DFT results

Within rev-vdW-DF2, the surface dissociation step CH$_{2}$NH* + * → CH$_{2}$N* + H* on Al/Ru-terminated RuAl(110) is found to have a breaking N-H bond distance at the TS of 1.36 Å, a ν‡ (magnitude of the imaginary frequency, fixed slab) of 1074 cm^-1, a q$_{ads}$(TS), net Bader charge of -0.83 e and a zero-point energy contribution to the forward activation barrier of -0.12 eV.

CHCHNH(a) → CHCHN(a) + H(a) on the Al-terminated (10$\bar{1}$1) face of Ni$_{2}$Al$_{3}$ was studied in rev-vdW-DF2, where its breaking N-H bond distance at the TS equals 1.48 Å, its ν‡ (magnitude of the imaginary frequency, fixed slab) equals 1552 cm^-1, its q$_{ads}$(TS), net Bader charge equals -2.42 e and its zero-point energy contribution to the forward activation barrier equals -0.24 eV.